HSE06 hybrid DFT run on K₂NbVS₄ [P6̄m2] (remark: doubtful: it includes the strain energy of another functional's geometry) finished: E_form = -1.19 eV atom⁻¹
r²SCAN+rVV10 run on MnOs6Ga [P-6m2] finished: E_form = 0.23 eV atom⁻¹
PET-OMat-S (machine-learned potential) run on ordered Nb₀.₅Ta₀.₅CrC₂ [R3̄m] finished: E_form = -0.17 eV atom⁻¹
HSE06 hybrid DFT run on ordered LiBr₀.₅I₀.₅ [P4/mmm] finished: E_form = -1.52 eV atom⁻¹
r2SCAN meta-GGA run on W₃Ir [Pm3̄n] finished: E_form = -0.01 eV atom⁻¹
DFT (PBEsol) run on CaMg₅Se₆ [C2/m] finished: E_form = -1.38 eV atom⁻¹
r2SCAN meta-GGA run on ordered CdSn₀.₅Si₀.₅AsSb [P1] finished: E_form = -0.10 eV atom⁻¹
DFT (PBEsol) run on RbZnCoH6 [P312] finished: E_form = -0.16 eV atom⁻¹
GAM run on Bi4As2Se3 [P-3m1] (remark: doubtful: it includes the strain energy of another functional's geometry) finished: E_form = -0.02 eV atom⁻¹
MS-B86bl run on MnIrO4 [C2/m] (remark: doubtful: it includes the strain energy of another functional's geometry) finished: E_form = -0.94 eV atom⁻¹
DFT-LDA run on ordered Mg₀.₆Zn₀.₄S₀.₄Te₀.₆ [Imm2] finished: E_form = -0.82 eV atom⁻¹
TM run on ZrTa₂Fe₃ [P4/mmm], spins ferromagnetic (remark: doubtful: it includes the strain energy of another functional's geometry) finished: E_form = -0.17 eV atom⁻¹
HSE06 hybrid DFT run on Na3CrH6 [C2/m] finished: E_form = -0.23 eV atom⁻¹
SevenNet-l3i5 (machine-learned potential) run on Ta₂V₃N₅ [P6̄m2] finished: E_form = -0.95 eV atom⁻¹
DFT (PBEsol) run on Sc₄TaP₅ [Immm] finished: E_form = -1.37 eV atom⁻¹
DFT-LDA run on Pt₅S₅O₃ [Cm] (remark: doubtful: it includes the strain energy of another functional's geometry) finished: E_form = -0.47 eV atom⁻¹
DFT (PBEsol) run on La3ZnN [P4/mmm] finished: E_form = -0.73 eV atom⁻¹
PET-OMAD-S (machine-learned potential) run on Cs₂Cd₂PBi [P4mm] finished: E_form = -0.33 eV atom⁻¹
r2SCAN meta-GGA run on ordered RbK₀.₅Na₀.₅CuP [Pm] finished: E_form = -0.39 eV atom⁻¹
DFT-LDA run on Zr₂TiS₆ [P3̄1c] (remark: doubtful: it includes the strain energy of another functional's geometry) finished: E_form = -1.59 eV atom⁻¹
MACE-MPA-0 (machine-learned potential) run on Ca₃TaO₆ [C2/m] finished: E_form = -2.96 eV atom⁻¹
PET-OMAD-S (machine-learned potential) run on ordered CuIn₀.₅Al₀.₅S₀.₅Se₁.₅ [P1] finished: E_form = -0.54 eV atom⁻¹
MS1 run on Cr₆SnP [Pm3̄] finished: E_form = 0.20 eV atom⁻¹
r2SCAN meta-GGA run on YAl₃O₆ [R3̄] finished: E_form = -3.31 eV atom⁻¹
r²SCAN+rVV10 run on Hf2MnFeIr2Al2 [P-4m2] (remark: doubtful) finished: E_form = -0.69 eV atom⁻¹
PET-OMAD-S (machine-learned potential) run on MgZnGaAl2 [I4mm] finished: E_form = -0.04 eV atom⁻¹
r2SCAN meta-GGA run on ordered BaS₀.₂₅Se₀.₇₅ [R3̄m] finished: E_form = -2.40 eV atom⁻¹
r2SCAN meta-GGA run on Ti₆Co₅Fe [Immm] finished: E_form = -0.40 eV atom⁻¹
WC run on PtGe₄ [P3₁21] (remark: doubtful: it includes the strain energy of another functional's geometry) finished: E_form = -0.19 eV atom⁻¹
MACE-MPA-0+D3(BJ) (machine-learned potential) run on CuAgSc₂S₃Te [Cm] finished: E_form = -1.00 eV atom⁻¹
TM run on BaPd₂Si [P6₃/mmc] (remark: doubtful: it includes the strain energy of another functional's geometry) finished: E_form = -0.63 eV atom⁻¹
DFT (PBEsol) run on In₃BN₄ [P6̄m2] finished: E_form = 0.47 eV atom⁻¹